β-phase Si3N4(0001) with F and NH densities of 6.0 and 6.0 per nm², reacted HfCp2Me2 (split into C11H13FHf (with F from the slab, with no bond to the surface) and CH3 (on Si)), adsorbed at a surface density of 0.67 × 10¹⁴ per cm²
functional: r2SCAN on r2SCAN+rVV10 geometries
remark: other products may be lower
shift of the vacuum level by the adsorbate (relative to the adsorbate-free surface): -0.71 eV

SiO2(101) (α-cristobalite, 4.9 single silanols/nm²), band of the rock of CH3 bonded to Si (mixed with the antisymmetric Si-C stretch of CH3 bonded to Si; the 2nd highest in wavenumber of 3 such; 2 modes per cell) at the reacting site before the step O-SiMe3* + Sn(NMe2)4 → O-Sn(NMe2)3* + SiMe3(NMe2) (earlier: SiMe3(NMe2) binds at O-H and loses NMe2 as HNMe2), lateral cell size 1.6 nm²
functional: GGA-PBEsol
remark: not checked against measurements
infrared intensity (per cell, field normal to the surface): 0.2 km/mol